First-principles data

Calculations on migration of the silicon vacancy in MoSi₂ (space group I4/mmm, No. 139) (diffusion of the material's own atoms) with RPBE on r2SCAN geometries (remark: not checked against measurements; activation energies built on it missed their lab check) yield an in-plane migration barrier, (001) plane of 0.52 eV and an upper limit on the migration energy for diffusion in all three dimensions of 1.14 eV.